DFT results

[harmonic transition-state theory on rev-vdW-DF2] the reaction Si3H8* → SiH3SiHSiH3* + H* on Si-terminated NiSi2(111) precovered with 7.8 CO per nm², 1.15 nm² cell (remark: this method missed its lab check on clean surfaces' barriers; the layer has a lower arrangement that the search missed; counts from the reactant's rearranged layer; the top may be too high, as its layer is in a higher form than the reactant's; the layer is metastable): log10 of the probability of reaction per impinging gas molecule at 300 °C, provided the layer does not block it = -5.1
[harmonic transition-state theory on RPBE//rev-vdW-DF2] SiH3Cl(ads) → SiH3(ads) + Cl(ads) on Si-terminated TaSi2(10-12), CH3O-precovered at 7.9 nm⁻², simulation cell of 1.53 nm² in the surface plane (remark: the layer has a lower arrangement that the search missed; the surface itself rearranges; the search may have missed a lower arrangement of the layer; may include a further rebuilding of the surface; any barrier to entering the layer is left out; no saddle, and the path may rise further): log10 of the probability of reaction per impinging gas molecule at 300 °C, provided the layer does not block it = -16.5
[harmonic transition-state theory on RPBE//rev-vdW-DF2] SiHCl3* → SiHCl2* + Cl* on Br-precovered, Si-terminated tetragonal WSi2(112) (6.4 Br/nm²), simulation cell of 1.24 nm² in the surface plane (remark: the layer has a lower arrangement that the search missed; the barrier may be too high, as the path starts above the reactants' lowest state; the surface itself rearranges; the layer rearranges into a higher form than its reference, and a lower one may exist): log10 of the probability of reaction per impinging gas molecule at 300 °C, provided the layer does not block it = -35.2
[harmonic transition-state theory on optB88-vdW//rev-vdW-DF2] the reaction NbF5* → NbF4* + F* on Si-terminated NbSi2(10-12) precovered with 13.7 F per nm², 1.53 nm² cell (remark: the same calculation in rev-vdW-DF2 missed its lab check on clean surfaces' barriers; the surface itself rearranges; the layer rearranges into a higher form than its reference, and a lower one may exist; may include a further rebuilding of the surface; no saddle, and the path may rise further; may be too fast, as any rise to the separated fragments isn't counted): log10 of the probability of reaction per impinging gas molecule at 300 °C, provided the layer does not block it = -25.0
[harmonic transition-state theory on optB88-vdW//rev-vdW-DF2] reaction Ir(MeCp)(chd)* → Ir(cyclo[CH2CHCHCHCHCH])(MeCp)* + H* on Ir(211) precovered with 7.7 CO per nm², 1.82 nm² cell, chd: 1,3-cyclohexadiene (remark: the same calculation in rev-vdW-DF2 missed its lab check on clean surfaces' barriers; any barrier to entering the layer is left out; may be too fast, as any rise to the separated fragments isn't counted): log10 of the probability of reaction per impinging gas molecule at 300 °C, provided the layer does not block it = 0.0
[harmonic transition-state theory on optB88-vdW//rev-vdW-DF2] AlH(CH3)2* → Al(CH3)2* + H* on Rh-precovered Al/Rh-terminated RhAl(110) (15.8 Rh/nm²), simulation cell of 1.01 nm² in the surface plane (remark: the same calculation in rev-vdW-DF2 missed its lab check on clean surfaces' barriers): base-10 logarithm of the reactive sticking coefficient at 300 °C = 0.0
[harmonic transition-state theory on rev-vdW-DF2] *CH3OH → *CH2OH + *H on Mo(321) predosed with bromine to 6.3 atoms nm⁻², simulation cell of 1.11 nm² in the surface plane (remark: this method missed its lab check on clean surfaces' barriers; the layer rearranges into a higher form than its reference, and a lower one may exist; any barrier to entering the layer is left out): log10 of the probability of reaction per impinging gas molecule at 300 °C, provided the layer does not block it = -6.1
[harmonic transition-state theory on RPBE//rev-vdW-DF2] reaction Pt(CH3)2(CO)2* → Pt(CH3)(CO)2* + CH3* on Si-terminated PtSi(011) (axes b < a < c) precovered with 15.8 Si per nm², simulation cell of 1.58 nm² in the surface plane (remark: the barrier may be too high, as the path starts above the reactants' lowest state; the surface itself rearranges; the search may have missed a lower arrangement of the layer; may be too fast, as any rise to the separated fragments isn't counted): base-10 logarithm of the reactive sticking coefficient at 300 °C = -13.3
[harmonic transition-state theory on optB88-vdW//rev-vdW-DF2] AlI3* → AlI2* + I* on F-precovered, Al-terminated Al3Ti(110) (15.0 F/nm²), simulation cell of 1.4 nm² in the surface plane (remark: the same calculation in rev-vdW-DF2 missed its lab check on clean surfaces' barriers; the layer has a lower arrangement that the search missed; the surface itself rearranges; the layer rearranges into a higher form than its reference, and a lower one may exist; may include a further rebuilding of the surface; any barrier to entering the layer is left out; only an estimate, as no saddle converged; may be too fast, as any rise to the separated fragments isn't counted): log10 of the probability of reaction per impinging gas molecule at 300 °C, provided the layer does not block it = -5.5
[harmonic transition-state theory on optB88-vdW//rev-vdW-DF2] reaction Rh(hfac)(CO)2* → Rh(CO)2* + hfac* on Rh(111) precovered with 7.6 O per nm², 1.57 nm² cell, hfac: hexafluoroacetylacetonate (remark: the same calculation in rev-vdW-DF2 missed its lab check on clean surfaces' barriers; the layer has a lower arrangement that the search missed; the barrier may be too high, as the path starts above the reactants' lowest state; the layer rearranges into a higher form than its reference, and a lower one may exist; the search may have missed a lower arrangement of the layer; may be too fast, as any rise to the separated fragments isn't counted): log10 of the probability of reaction per impinging gas molecule at 300 °C, provided the layer does not block it = -11.1
[harmonic transition-state theory on rev-vdW-DF2] reaction Ni(CH2CHCH2)(Cp)* → Ni(CH2CHCH)(Cp)* + H* on Al/Ni-terminated NiAl(110) precovered with 22.4 Ni per nm², simulation cell of 0.94 nm² in the surface plane (remark: this method missed its lab check on clean surfaces' barriers; the surface itself rearranges; the layer rearranges into a higher form than its reference, and a lower one may exist; only an estimate, as no saddle converged; may be too fast, as any rise to the separated fragments isn't counted): base-10 logarithm of the reactive sticking coefficient at 300 °C = 0.0
[harmonic transition-state theory on rev-vdW-DF2] the reaction CH3CH(CH3)OH* → CH3CH(CH2)OH* + H* on Ru(0001) precovered with 1.3 hfac per nm², 1.59 nm² cell, hfac: hexafluoroacetylacetonate (remark: this method missed its lab check on clean surfaces' barriers; any barrier to entering the layer is left out; may be too fast, as any rise to the separated fragments isn't counted): log10 of the probability of reaction per impinging gas molecule at 300 °C, provided the layer does not block it = 0.0
[harmonic transition-state theory on rev-vdW-DF2] Si3H8* → SiH3SiH2SiH2* + H* on Cl-precovered, Si-terminated tetragonal MoSi2(112) (8.1 Cl/nm²), simulation cell of 1.24 nm² in the surface plane (remark: this method missed its lab check on clean surfaces' barriers; the layer has a lower arrangement that the search missed; the surface itself rearranges; the layer rearranges into a higher form than its reference, and a lower one may exist; may include a further rebuilding of the surface): log10 of the probability of reaction per impinging gas molecule at 300 °C, provided the layer does not block it = -14.4
[harmonic transition-state theory on RPBE//rev-vdW-DF2] reaction H2* → 2 H* on Al-terminated γ-TiAl(110) precovered with 7.3 I per nm², simulation cell of 1.37 nm² in the surface plane (remark: the surface itself rearranges; counts from the reactant's rearranged layer; the search may have missed a lower arrangement of the layer; may include a further rebuilding of the surface; the saddle is mainly another motion than the bond's breaking): log10 of the probability of reaction per impinging gas molecule at 300 °C, provided the layer does not block it = -11.0
[harmonic transition-state theory on rev-vdW-DF2] reaction Co(EtCp)2* → Co(cyclo[C(CHCH3)CHCHCHCH])(EtCp)* + H* on Si-terminated CoSi2(111) precovered with 4.0 CH3 per nm², simulation cell of 1.49 nm² in the surface plane (remark: this method missed its lab check on clean surfaces' barriers; any barrier to entering the layer is left out; may be too fast, as any rise to the separated fragments isn't counted): log10 of the probability of reaction per impinging gas molecule at 300 °C, provided the layer does not block it = -4.0
[harmonic transition-state theory on r2SCAN+rVV10//rev-vdW-DF2] the reaction AlH(CH3)2* → AlH(CH3)* + CH3* on Al/Ir-terminated IrAl(110) precovered with 7.8 Cl per nm², 1.02 nm² cell (remark: the same calculation in rev-vdW-DF2 missed its lab check on clean surfaces' barriers; the saddle has no imaginary mode on a rigid slab; the surface itself rearranges; the layer rearranges into a higher form than its reference, and a lower one may exist; the barrier may be too low, as DFT didn't follow the whole path; any barrier to entering the layer is left out): log10 of the probability of reaction per impinging gas molecule at 300 °C, provided the layer does not block it = 0.0
[harmonic transition-state theory on rev-vdW-DF2] the reaction RuCl2(CO)3* → RuCl2(CO)2* + CO* on Al-terminated RuAl(100) precovered with 3.7 C2H5 per nm², 1.07 nm² cell (remark: this method missed its lab check on clean surfaces' barriers; may be too fast, as any rise to the separated fragments isn't counted): log10 of the probability of reaction per impinging gas molecule at 300 °C, provided the layer does not block it = 0.0
[harmonic transition-state theory on optB88-vdW//rev-vdW-DF2] SiH3CH3* dissociating to SiH2CH3* + H* on Co/Si-terminated CoSi(100) at 2.6 acac/nm², 1.56 nm² cell, acac: acetylacetonate (remark: the same calculation in rev-vdW-DF2 missed its lab check on clean surfaces' barriers; any barrier to entering the layer is left out): log10 of the probability of reaction per impinging gas molecule at 300 °C, provided the layer does not block it = -3.3
[harmonic transition-state theory on r2SCAN+rVV10//rev-vdW-DF2] Al(CH3)2Cl* → Al(CH3)Cl* + CH3* on Al3Ta(110) with Al termination and a CH3O precoverage of 8.6 per nm², simulation cell of 1.4 nm² in the surface plane (remark: the same calculation in rev-vdW-DF2 missed its lab check on clean surfaces' barriers; the layer has a lower arrangement that the search missed; the surface itself rearranges; the layer rearranges into a higher form than its reference, and a lower one may exist; may be too fast, as any rise to the separated fragments isn't counted): log10 of the probability of reaction per impinging gas molecule at 300 °C, provided the layer does not block it = -18.1
[harmonic transition-state theory on rev-vdW-DF2] reaction Cu(Me-amd)* → Cu* + Me-amd* on Al-terminated θ-CuAl2(001) precovered with 15.7 Al per nm², 1.46 nm² cell, Me-amd: N,N'-dimethylacetamidinate (remark: this method missed its lab check on clean surfaces' barriers; may be too fast, as any rise to the separated fragments isn't counted): base-10 logarithm of the reactive sticking coefficient at 300 °C = 0.0
[harmonic transition-state theory on rev-vdW-DF2] SiH3CH3* → SiH2CH3* + H* step on NiSi(111) with Ni/Si termination and a dmap precoverage of 1.9 nm⁻², 1.54 nm² cell, dmap: 1-dimethylamino-2-propoxide (remark: this method missed its lab check on clean surfaces' barriers; the layer has a lower arrangement that the search missed; the saddle has no imaginary mode on a rigid slab; the barrier may be too low, as DFT didn't follow the whole path; any barrier to entering the layer is left out): log10 of the probability of reaction per impinging gas molecule at 300 °C, provided the layer does not block it = -1.4
[harmonic transition-state theory on rev-vdW-DF2] reaction Rh(CH2CHCH2)(CO)2* → Rh(CO)2* + CH2CHCH2* on Si-terminated MnP-type RhSi(011) (axes b < a < c) precovered with 7.6 I per nm², simulation cell of 1.58 nm² in the surface plane (remark: this method missed its lab check on clean surfaces' barriers; the surface itself rearranges; the layer rearranges into a higher form than its reference, and a lower one may exist; only an estimate, as no saddle converged; may be too fast, as any rise to the separated fragments isn't counted): log10 of the probability of reaction per impinging gas molecule at 300 °C, provided the layer does not block it = -23.1
[harmonic transition-state theory on RPBE//rev-vdW-DF2] the reaction Al(CH3CH(CH2)CH3)2(EtCp)* → Al(CH3CH(CH2)CH3)(EtCp)* + CH3CH(CH2)CH3* on Al-terminated Ni2Al3(10-11) (remark: the barrier may be too low, as DFT didn't follow the whole path): base-10 logarithm of the reactive sticking coefficient at 300 °C = -11.5
[harmonic transition-state theory on rev-vdW-DF2] Si2H6(ad) → 2 SiH3(ad) on Si-terminated Mo3Si(110), precovered with 5.9 I per nm², simulation cell of 1.35 nm² in the surface plane (remark: this method missed its lab check on clean surfaces' barriers; the layer rearranges into a higher form than its reference, and a lower one may exist): log10 of the probability of reaction per impinging gas molecule at 300 °C, provided the layer does not block it = -17.2